DFT results

We ran r2SCAN+rVV10 on Zn-alloyed CaTiO<sub>3</sub> perovskite with 1 Zn on the Ca sublattice per 8 formula units (stress-relaxed, space-group Pm, pseudocubic cell edges a ≤ b ≤ c) (remark: not checked against measurements; the perovskite cell's tilts and polarity may come from its cation order; the cell is polar, so this may be a frozen ferroelectric's response; includes local shifts around the defects) and found that its ionic contribution to the polarization based on formal charges is 25.5 μC/cm2.

We ran DFT (PBEsol) on Ba-deficient perovskite BaZrO<sub>3</sub> with 1 Ba-site vacancy and 2 Ba-site Gd per 8 f.u. (lowest-energy supercell configuration found, free of stress, orthorhombic Pmm2, pseudocubic cell edges a ≤ b ≤ c) (remark: not checked against measurements; the cell is polar, so this may be a frozen ferroelectric's response; includes local shifts around the defects) and found that its ionic contribution to the polarization based on formal charges is 19.7 μC/cm2.